Computed values

rMS-RPBEl gives tetragonal SrGaAlS4 (#125) a formation energy per atom of -1.3 eV atom⁻¹.
r²SCAN predicts that monoclinic V3Zn6Al2Ga (#12) (external pressure of 8 GPa) has a unit cell dimension a of 9.225 angstrom, a b lattice parameter of 5.231 angstrom, a cell length c of 6.469 angstrom, a mass density of 7.117 g/cm3, a mean nearest-neighbour (NN) spacing of 2.609 angstrom and a shortest Ga–X distance (X in the first shell) of 2.605 angstrom.
PBEsol predicts that CdHgSnGeAs4 (I-4) has a formation energy per atom of 0.0 eV atom⁻¹.
r²SCAN predicts that rhombohedral NaYIn2I6 (#146) (remark: doubtful) has a hole effective mass (harmonic mean over directions) of 1.851 m_0.